DFT results

r2SCAN gives a Ge dangling bond (backed by two Si and one Ge) near the interface of SiO2 on relaxed Si0.5Ge0.5(001) (0.9 Å into the Si0.5Ge0.5 from interface 1, total charge 0, reaction: Ge-H + HF → Ge-F + H2) (remark: one path at one site in one model; not checked against measurements) an energy of the initial state relative to the neutral passivated site alone and HF in the gas of -0.25 eV, an energy of the transition state relative to the neutral passivated site alone and HF in the gas of 1.55 eV, an energy of the final state relative to the neutral passivated site alone and HF in the gas of 0.63 eV and a reaction energy from separated reactants to separated products of -0.38 eV.